Calculated properties

- amorphous InGaZnO4 generated with a cooling rate of 270 K/ps, O atom (bonded to 3 In and 1 Zn at 1.94 to 2.33 Å), quenched structure 5, no defects: r2SCAN with semicore states (remark: such values missed their lab check; a learned potential made the glass) ¹⁷O NMR quadrupolar coupling parameter C_Q 1.97 MHz